Calculated properties

Formula & Space group & System & Method & Remark & Result \\
\hline
tetragonal WGe$_2$ & I4/mmm & magnesium incorporated on the tungsten sublattice, substituted fraction x = 1/9 & HSE06 hybrid DFT & - & density of states N(E) averaged over approximately E$_F$ ± 0.4 eV 0.196 states/eV per atom \\
NiAs-type AlP & P6$_3$/mmc & magnesium incorporated on the aluminum sublattice, substituted fraction x = 1/18 & DFT (PBEsol) & - & density of states N(E) averaged over approximately E$_F$ ± 0.4 eV 0.264 states/eV per atom \\
monoclinic In$_7$P$_3$AsSb$_3$ & Cm & neutral vacancy on the indium sublattice (site 5 of 7), pure-element reservoirs, 42-atom supercell & PBEsol+D3(BJ) & doubtful: it includes the strain energy of another functional's geometry & defect formation energy 1.73 eV \\
tetragonal Zr$_5$BN$_4$ & I4/m & titanium incorporated on the zirconium sublattice (next to 1 B and 5 N), substituted fraction x = 1/15 & PET-MAD-S 1.6 (machine-learned potential) & - & substitution energy 0.45 eV \\
monoclinic CuAl$_2$Se$_3$I & Cm & (010) slab, 5.8 Å thick layer & DFT (PBEsol) & - & theoretical E$_g$ (direct) 0.363 eV \\
trigonal Ni$_3$Cu$_2$Al & P$\bar{3}$m1 & (0001) slab, 12.3 Å thick layer & r2SCAN+rVV10 & - & surface energy per unit area 2.42 J m⁻² \\
rhombohedral ordered Al$_{0.5}$Ga$_{0.5}$ & R$\bar{3}$m & biaxially strained by -1.5% in the (0001) plane ({111} in cubic notation) & HISS & doubtful & density of states N(E) averaged over approximately E$_F$ ± 0.4 eV 0.318 states/eV per atom \\
cryolite-type Na$_3$ScF$_6$ & - & titanium incorporated on the scandium sublattice, substituted fraction x = 1/4 & r2SCAN meta-GGA & - & lattice parameter along the a axis 5.532 Å; cell length b 5.772 Å; unit cell dimension c 9.659 Å; average of the 6 shortest interatomic distances from the doping site 1.978 Å; lattice volume change on a per-atom basis -0.578 % \\
Sr$_2$AsI & - & (11$\bar{2}$0) slab, approximately 9 Å thick, indexed in the ordered unit cell, with P on the outermost As sites & HSE06 hybrid DFT & - & CBM depth below vacuum 1.93 eV \\
orthorhombic Cs$_2$MgSn & Cmcm & - & BEEF-vdW & - & mean atomic volume 50.8 Å³/atom \\
cubic WRu$_2$Zn & Fm$\bar{3}$m & (110) slab, 4.3 Å thick layer & PBEsol+DMFT & - & theoretical VBM–CBM gap 0.00 eV \\
tetragonal V$_4$CrIr$_5$ & P4/mmm & (110) slab, 7.6 Å thick layer & HSE06 hybrid DFT & - & work function Φ 4.91 eV \\
triclinic Hf$_4$CN$_2$ & P1 & - & DFT (PBEsol) & - & E$_{form}$ -1.38 eV atom⁻¹ \\
monoclinic AlB$_5$N$_6$ & C2 & (100) slab, 7.9 Å thick layer & HSE06 hybrid DFT & - & theoretical VBM–CBM gap 3.49 eV \\
orthorhombic Ca$_2$Ni & Pnma & (010) slab, 5.9 Å thick layer & HSE12s & - & theoretical VBM–CBM gap 0.00 eV \\
L10 AuCu & P4/mmm & Mn substituting for Cu, 1 in 16 & DFT-LDA & - & density of states N(E) averaged over approximately E$_F$ ± 0.4 eV 0.303 states/eV per atom; spin polarisation near the Fermi level -9.90 %; net μ$_{spin}$ per cell 4.245 μ_B; largest on-site spin moment 3.841 μ_B \\